Calculated properties

[HISS] BaAgI2Br (C2) (remark: doubtful: it includes the strain energy of another functional's geometry): energy of mixing from BaAgI3 and BaAgBr3 in the C2/m structure = 12.81 meV/atom